TASK gives Cs2PbCl3I [I4mm] a hole conductivity effective mass (directional harmonic mean) of 0.540 m_0.

TASK predicts that B3N2P [R32] has a hole conductivity effective mass (directional harmonic mean) of 0.861 m_0.

AM05 predicts that LiCdBiF6 [P3] has a hole conductivity effective mass (directional harmonic mean) of 1.679 m_0.

LDA+SOC predicts that InBN2 [P-4m2] has a hole conductivity effective mass (directional harmonic mean) of 0.314 m_0.

r²SCAN+rVV10 predicts that Sr4Te2Br3Cl [Cm] (remark: doubtful) has a hole conductivity effective mass (directional harmonic mean) of 0.781 m_0.

r²SCAN gives Sr2Si3GeO10 [P-1] (remark: doubtful) a hole conductivity effective mass (directional harmonic mean) of 2.441 m_0.

MS2 predicts that Sr2SH2 [I4/mmm] (remark: doubtful) has a hole conductivity effective mass (directional harmonic mean) of 1.237 m_0.

r²SCAN+D3(BJ)-ATM gives ZnSc2SeS3 [Cm] a hole conductivity effective mass (directional harmonic mean) of 2.465 m_0.

r²SCAN+rVV10 gives HfZrPtS6 [P3m1] a hole conductivity effective mass (directional harmonic mean) of 1.001 m_0.

MS0 gives LiTaOsSi [F-43m] a hole conductivity effective mass (directional harmonic mean) of 0.483 m_0.

PBEsol predicts that CdSiTeO6 [P312] (remark: doubtful) has a hole conductivity effective mass (directional harmonic mean) of 1.165 m_0.

PBEsol predicts that BaSbBiO6 [P312] (remark: doubtful) has a hole conductivity effective mass (directional harmonic mean) of 4.409 m_0.